Simulation summary

When the (100) surface of Co2NiAl (I-4m2) (7.3 Å film) is calculated with DFT-PBEsol, the density of states within about 0.2 eV of the Fermi level is 1.136 states/eV per atom, the spin polarisation near the Fermi level is -59.32 % and the largest spin moment on one atom is 1.731 μB.

When the (101) surface plane of HfZr2Ga2 (No. 127) (11.5 Å thick layer) is calculated with MS-PBEl, the density of states within about 0.2 eV of the Fermi level is 0.996 states/eV per atom.